DFT results

With r2SCAN meta-GGA, we obtain for an oxygen self-interstitial next to a zirconium substitutional on silicon in alpha-quartz SiO<sub>2</sub> (space group P3<sub>2</sub>21) (net charge 0 e) (remark: such values missed their lab check) an initial-state O 1s binding-energy shift from the perfect crystal (one atom 3.7 Å from the defect's centre) of -0.01 eV, an initial-state Si 2p binding-energy shift from the perfect crystal (one atom 3.9 Å from the defect's centre) of 0.07 eV and an initial-state O 1s binding-energy shift from the perfect crystal (one atom 4.2 Å from the defect's centre) of -0.02 eV.
Calculations on an arsenic substitutional on zirconium in monoclinic ZrO<sub>2</sub> (space group P2<sub>1</sub>/c) (net charge -1 e) with r2SCAN meta-GGA (remark: such values missed their lab check) yield an initial-state O 1s binding-energy shift from the perfect crystal (one atom 1.8 Å from the defect's centre, the lower in value of 2 sorts there) of 0.39 eV, an initial-state O 1s binding-energy shift from the perfect crystal (one atom 1.8 Å from the defect's centre, the higher in value of 2 sorts there) of 0.48 eV, an initial-state O 1s binding-energy shift from the perfect crystal (one atom 1.9 Å from the defect's centre) of 0.49 eV, an initial-state O 1s binding-energy shift from the perfect crystal (one atom 2.6 Å from the defect's centre, the 3rd highest in value of 3 sorts there) of -0.67 eV, an initial-state O 1s binding-energy shift from the perfect crystal (one atom 2.6 Å from the defect's centre, the 2nd highest in value of 3 sorts there) of -0.59 eV and an initial-state O 1s binding-energy shift from the perfect crystal (one atom 2.6 Å from the defect's centre, the highest in value of 3 sorts there) of -0.49 eV.
With r2SCAN meta-GGA, we obtain for Si on Hf's site next to a vacancy of O in monoclinic HfO2 (space group P21/c) (charge 0, on the O site with 3 Hf at 2.04 to 2.14 Å) (remark: such values missed their lab check) an initial-state O 1s binding-energy shift from the perfect crystal (one atom 2.9 Å from the defect's centre, the higher in value of 2 sorts there) of 0.17 eV, an initial-state O 1s binding-energy shift from the perfect crystal (one atom 3.1 Å from the defect's centre) of 0.54 eV, an initial-state O 1s binding-energy shift from the perfect crystal (one atom 3.2 Å from the defect's centre) of 0.16 eV, an initial-state O 1s binding-energy shift from the perfect crystal (one atom 3.4 Å from the defect's centre) of 0.14 eV, an initial-state O 1s binding-energy shift from the perfect crystal (one atom 3.5 Å from the defect's centre) of -0.68 eV and an initial-state O 1s binding-energy shift from the perfect crystal (one atom 4.0 Å from the defect's centre) of 0.04 eV.
With r2SCAN meta-GGA, we obtain for a hydrogen interstitial next to a carbon substitutional on oxygen in ordered Hf<sub>0.5</sub>Zr<sub>0.5</sub>O<sub>2</sub> (space group Pc) (polar orthorhombic polymorph, (001) planes occupied alternately by hafnium and zirconium, defect of net charge +1 at the oxygen position 2.04 to 2.16 Å from 2 Zr and 2.13 Å from 1 Hf) (remark: such values missed their lab check) an initial-state O 1s binding-energy shift from the perfect crystal (one atom 2.9 Å from the defect's centre, the higher in value of 2 sorts there) of 0.27 eV, an initial-state O 1s binding-energy shift from the perfect crystal (one atom 3.2 Å from the defect's centre) of 0.08 eV, an initial-state O 1s binding-energy shift from the perfect crystal (one atom 3.8 Å from the defect's centre) of 0.30 eV, an initial-state O 1s binding-energy shift from the perfect crystal (one atom 4.4 Å from the defect's centre) of 0.32 eV and an initial-state O 1s binding-energy shift from the perfect crystal (one atom 4.6 Å from the defect's centre) of 0.40 eV.